Calculated properties

When a (110)-oriented TaCoAl2 surface (P4/mmm) (t_film = 12.0 Å) is calculated with DFT (PBEsol), the E_surf is 2.35 J m⁻². When a (100)-oriented TaFePt2 surface (I4/mmm) (t_film = 7.7 Å) is calculated with DFT (r2SCAN) (remark: doubtful), the E_surf is 2.65 J m⁻². When a (100)-oriented LaRuIrP2 surface (P4/nmm) (t_film = 8.4 Å) is calculated with SOGGA (remark: doubtful: it includes the strain energy of another functional's geometry), the E_surf is 1.74 J m⁻². When the (001) surface of TiNb4C4 (I4/m) (4.4 Å film) is calculated with HSE12s (remark: doubtful: it includes the strain energy of another functional's geometry), the E_surf is 2.06 J m⁻².